Simulation summary

When N on O's site in beta-Al2TiO5 (Cmcm) is calculated with the study of a defect (r²SCAN, against HSE06's band edges), the defect formation energy (DFE) with E_F at the center of the band gap, under defect-favoring growth conditions is 2.82 eV and the E_form (lowest-energy defect site, midgap E_F, growth conditions favouring the defect) is 1.87 eV.
We ran the study of a defect (r²SCAN+rVV10, against HSE06's band edges, with one trapped carrier's self-interaction removed) on Li incorporated on the Cd sublattice (Li(Cd)) in BeCd3Se4 (P-43m, #215) and found that its defect formation energy (DFE) with E_F at the center of the band gap, under defect-favoring growth conditions is 0.13 eV.
We ran the study of a defect (r²SCAN+rVV10, against HSE06's band edges) on Zr incorporated on the Ge sublattice (Zr(Ge)) in ordered GeSe0.25S0.75 (P-1, #2) and found that its defect formation energy (DFE) with E_F at the center of the band gap, under defect-favoring growth conditions is 2.32 eV.
We ran the study of a defect (r²SCAN, against HSE06's band edges) on Zn at an interstitial site (Zn(i)) in Ag2AsCuO4 (P1, #1) and found that its defect formation energy (DFE) with E_F at the center of the band gap, under defect-favoring growth conditions is 2.07 eV and its ΔE_f of the interstitial (E_F at mid-gap, μ of the pure element) is -0.72 eV.
We ran the study of a defect (r²SCAN+rVV10, against HSE06's band edges) on Mo incorporated on the Mg sublattice (Mo(Mg)) in Mg3SSe2 (Cc, #9) and found that its defect formation energy (DFE) with E_F at the center of the band gap, under defect-favoring growth conditions is 2.59 eV.
We ran the study of a defect (r²SCAN, against HSE06's band edges) on O at an interstitial site (O(i)) in copper selenophosphate (Pmn2_1, #31) and found that its defect formation energy (DFE) with E_F at the center of the band gap, under defect-favoring growth conditions is 2.16 eV and its ΔE_f of the interstitial (E_F at mid-gap, μ of the pure element) is -0.63 eV.
When interstitial Mg in ilmenite-type ZnGeO3 (R-3) is calculated with the study of a defect (r²SCAN, against HSE06's band edges), the defect formation energy (DFE) with E_F at the center of the band gap, under defect-favoring growth conditions is 0.32 eV and the ΔE_f of the interstitial (E_F at mid-gap, μ of the pure element) is -3.31 eV.
We ran the study of a defect (r²SCAN, against HSE06's band edges) on Fe at an interstitial site (Fe(i)) in AgCuHgSnTe4 (I-4, #82) and found that its defect formation energy (DFE) with E_F at the center of the band gap, under defect-favoring growth conditions is 1.31 eV and its ΔE_f of the interstitial (E_F at mid-gap, μ of the pure element) is 1.20 eV.